DFT results

Calculations on Zr2PdSi2 (Immm, No. 71) with PBEsol yield an atomic volume of 16.6 Å3/atom.

With HSE06, we obtain for LaMo2Si2C (P4/mmm) an atomic volume of 16.1 Å3/atom.